Computed values

amorphous Si64Ca20Y16 oxide by r²SCAN+rVV10 (remark: a learned potential made the glass) -> density 3.014 g/cm³, Young's modulus 68.4 GPa, mean coordination of the cations 4.73, mean bond length 1.955 Å, formation energy -3.20 eV/atom
amorphous germanium-arsenic-selenium (22 at.% Ge, 47 at.% As and 31 at.% Se) by r²SCAN with HSE06's shift (remark: a learned potential made the glass) -> refractive index at 1550 nm 3.456